Calculated properties

DFT (LDA) gives V2Mn in I4/mmm (-1.5% biaxial strain in the (110) plane) an electronic DOS in a window of about ±0.2 eV centered on the Fermi energy of 0.465 states/eV per atom, an average Fermi velocity of 5.610 10⁵ m/s, a ΔE vs. the undeformed cell of 6.380 meV/atom and a direction-averaged in-plane stress σip (positive for tension) of -6.033 GPa.
hybrid DFT (HSE06) predicts that tetragonal AuTi3 in I4/mmm (at the lattice parameters of Ti3Cu) has an electronic DOS in a window of about ±0.2 eV centered on the Fermi energy of 0.834 states/eV per atom.
HISS+SOC predicts that tetragonal Mo5Sc in P4/mmm has an electronic DOS in a window of about ±0.2 eV centered on the Fermi energy of 0.616 states/eV per atom.
optB86b-vdW predicts that orthorhombic Hf4InNb4Sn in Cmmm has an electronic DOS in a window of about ±0.2 eV centered on the Fermi energy of 0.852 states/eV per atom.
hybrid DFT (HSE06) gives trigonal CGa2NSc4 in P-3m1 an electronic DOS in a window of about ±0.2 eV centered on the Fermi energy of 0.302 states/eV per atom.
DFT-PBEsol predicts that TaNb2MoP4 in Pmm2 has an electronic DOS in a window of about ±0.2 eV centered on the Fermi energy of 0.334 states/eV per atom, a G_VRH of 131.4 GPa, a Young's modulus (Voigt–Reuss–Hill average) of 326.8 GPa, a νH of 0.243, a polycrystalline longitudinal sound velocity of 6.950 km/s and a shear sound speed (polycrystalline) of 4.048 km/s.
DFT (LDA) gives orthorhombic Al4CuPtSc2 in Amm2 an electronic DOS in a window of about ±0.2 eV centered on the Fermi energy of 0.311 states/eV per atom.
DFT-PBEsol predicts that MgZrCd in P4/nmm has an electronic DOS in a window of about ±0.2 eV centered on the Fermi energy of 0.584 states/eV per atom, a G_VRH of 35.87 GPa, a Young's modulus (Voigt–Reuss–Hill average) of 91.38 GPa, a C11 of 117.8 GPa, a C12 of 31.52 GPa and a C13 of 55.09 GPa.
optB86b-vdW gives monoclinic Al4GaInPd4 in C2/m an electronic DOS in a window of about ±0.2 eV centered on the Fermi energy of 0.262 states/eV per atom.
r2SCAN+D3(BJ) gives rhombohedral CNb2Se2 in R-3m an electronic DOS in a window of about ±0.2 eV centered on the Fermi energy of 0.209 states/eV per atom.
optB88-vdW predicts that rhombohedral Ca2IrPt3 in R-3m has an electronic DOS in a window of about ±0.2 eV centered on the Fermi energy of 0.416 states/eV per atom, a G_VRH of 65.70 GPa, a Young's modulus (Voigt–Reuss–Hill average) of 171.0 GPa, a C11 of 237.4 GPa, a C12 of 96.96 GPa and a C13 of 90.24 GPa.
DFT-PBEsol predicts that Heusler InMgPd2 has an electronic DOS in a window of about ±0.2 eV centered on the Fermi energy of 0.378 states/eV per atom, an average Fermi velocity of 9.536 10⁵ m/s, a direction-averaged ωp of 7.815 eV and a ρ × λ (directional average) of 8.241 10⁻¹⁶ Ω m².
DFT (r2SCAN) predicts that hexagonal AgAs2AuBa2 in P-6m2 has an electronic DOS in a window of about ±0.2 eV centered on the Fermi energy of 0.022 states/eV per atom.
DFT (r2SCAN) predicts that WAs2 in C2/m (+2% uniaxial strain along [010]) has an electronic DOS in a window of about ±0.2 eV centered on the Fermi energy of 0.391 states/eV per atom, a ΔE vs. the undeformed cell of 4.058 meV/atom and an applied uniaxial stress (σ > 0 for tension) of 3.524 GPa.
revTPSS predicts that CrB-type BTa ([100]–[010] shear strain: +1.5%) has an electronic DOS in a window of about ±0.2 eV centered on the Fermi energy of 0.211 states/eV per atom and an average Fermi velocity of 6.572 10⁵ m/s.
DFT (LDA) gives Hf4CN3 in Cmmm an electronic DOS in a window of about ±0.2 eV centered on the Fermi energy of 0.255 states/eV per atom.
AM05+SOC predicts that cubic Ba2NaSr in F-43m (at the lattice parameters of Ba2SrCa) has an electronic DOS in a window of about ±0.2 eV centered on the Fermi energy of 1.502 states/eV per atom.
LDA+SOC predicts that MnCoNiTl in F-43m (on the lattice of MnCoNiSn) has an electronic DOS in a window of about ±0.2 eV centered on the Fermi energy of 0.628 states/eV per atom, a maximum atom-resolved spin moment of 3.271 μB and a maximum absolute site-resolved orbital moment m_orb of 0.067 μB.
r2SCAN-L predicts that orthorhombic CMo in Cmcm (under 4 GPa) has an electronic DOS in a window of about ±0.2 eV centered on the Fermi energy of 0.504 states/eV per atom and an average Fermi velocity of 5.688 10⁵ m/s.
DFT-PBEsol predicts that rhombohedral GePd in R-3m has an electronic DOS in a window of about ±0.2 eV centered on the Fermi energy of 0.407 states/eV per atom, an average Fermi velocity of 8.786 10⁵ m/s, a direction-averaged ωp of 7.348 eV, a basal-plane Drude plasma energy ħω_p of 7.531 eV, a Drude plasma energy ħω_p along the c axis of 6.968 eV and a ρ × λ (directional average) of 8.701 10⁻¹⁶ Ω m².
MS1 predicts that tetragonal AlCuMo in I4mm has an electronic DOS in a window of about ±0.2 eV centered on the Fermi energy of 0.464 states/eV per atom and an average Fermi velocity of 4.814 10⁵ m/s.
hybrid DFT (HSE06) gives hexagonal ScTa2Zn6 in P6/mmm an electronic DOS in a window of about ±0.2 eV centered on the Fermi energy of 0.422 states/eV per atom.
LDA (VWN) gives tetragonal GeRu2SiY2 in P4mm (under 4 GPa) an electronic DOS in a window of about ±0.2 eV centered on the Fermi energy of 0.712 states/eV per atom.
hybrid DFT (HSE06) predicts that tetragonal IrO2 in P42/mnm (-3.6% isotropic strain within the (110) plane) has an electronic DOS in a window of about ±0.2 eV centered on the Fermi energy of 0.307 states/eV per atom.
BEEF-vdW predicts that hexagonal SeTi in P-6m2 has an electronic DOS in a window of about ±0.2 eV centered on the Fermi energy of 0.242 states/eV per atom and an average Fermi velocity of 2.239 10⁵ m/s.
DFT-PBEsol gives tetragonal AlCoMn in P4/nmm an electronic DOS in a window of about ±0.2 eV centered on the Fermi energy of 0.838 states/eV per atom, a spin polarization ratio near the Fermi energy of -31.72 % and a maximum atom-resolved spin moment of 1.396 μB.
WC+SOC predicts that tetragonal Ga6NbTi in P4/mmm has an electronic DOS in a window of about ±0.2 eV centered on the Fermi energy of 0.234 states/eV per atom.
SOGGA11 predicts that orthorhombic B4Rh2Ta in Immm (uniaxial strain ε = +0.75% along [001]) has an electronic DOS in a window of about ±0.2 eV centered on the Fermi energy of 0.230 states/eV per atom, a ΔE vs. the undeformed cell of 0.610 meV/atom and an applied uniaxial stress (σ > 0 for tension) of 2.760 GPa.
OFR2 predicts that LaRuZn in P-6m2 has an electronic DOS in a window of about ±0.2 eV centered on the Fermi energy of 0.601 states/eV per atom.
DFT (LDA) predicts that trigonal AsGa3Sb2 in P3m1 has an electronic DOS in a window of about ±0.2 eV centered on the Fermi energy of 0.038 states/eV per atom.
DFT-PBEsol predicts that NbCoNiAl in F-43m (at 4.5 GPa) has an electronic DOS in a window of about ±0.2 eV centered on the Fermi energy of 1.008 states/eV per atom, an average Fermi velocity of 2.101 10⁵ m/s, a spin polarization ratio near the Fermi energy of -19.49 % and a maximum atom-resolved spin moment of 0.446 μB.
hybrid DFT (HSE06) gives Ta2MoZn in P4/mmm an electronic DOS in a window of about ±0.2 eV centered on the Fermi energy of 0.251 states/eV per atom.